First-principles data

intermetallic TbCu2Tl (Fm-3m, #225), face: (1 0 0) by PBEsol, with faces that a learned potential relaxed and DFT didn't -> nanoparticle formation energy ΔEf at a size of 5 nm, using slab models relaxed only with a machine-learned interatomic potential -0.015 eV/atom
Bi8CsORu2Ti18 (P-3m1, #164), face: (0 0 1) by r2SCAN+rVV10, with faces that a learned potential relaxed and DFT didn't -> nanoparticle formation energy ΔEf at a size of 5 nm, using slab models relaxed only with a machine-learned interatomic potential -0.283 eV/atom
Sr3VO5 (strontium vanadium oxide) (P4/ncc, #130) by r2SCAN, with faces that a learned potential relaxed and DFT didn't -> nanoparticle formation energy ΔEf at a size of 5 nm, using slab models relaxed only with a machine-learned interatomic potential -2.866 eV/atom
Bi7Te5 (P-3m1) by r2SCAN+D4, with faces that a learned potential relaxed and DFT didn't -> nanoparticle formation energy ΔEf at a size of 5 nm, using slab models relaxed only with a machine-learned interatomic potential -0.059 eV/atom
CuTi3N2 (copper titanium nitride) (P63/mmc, #194) by r2SCAN, with faces that a learned potential relaxed and DFT didn't -> nanoparticle formation energy ΔEf at a size of 5 nm, using slab models relaxed only with a machine-learned interatomic potential -1.112 eV/atom
Cu29S4 (P4mm) by r2SCAN+rVV10, with faces that a learned potential relaxed and DFT didn't -> nanoparticle formation energy ΔEf at a size of 5 nm, using slab models relaxed only with a machine-learned interatomic potential 0.055 eV/atom
cubic Cu2O4Se by r2SCAN+U, with faces that a learned potential relaxed and DFT didn't -> nanoparticle formation energy ΔEf at a size of 5 nm, using slab models relaxed only with a machine-learned interatomic potential -0.782 eV/atom
Nd2Pd2Pb (P4/mbm), face: (0 0 1) by r2SCAN, with faces that a learned potential relaxed and DFT didn't -> nanoparticle formation energy ΔEf at a size of 5 nm, using slab models relaxed only with a machine-learned interatomic potential -0.632 eV/atom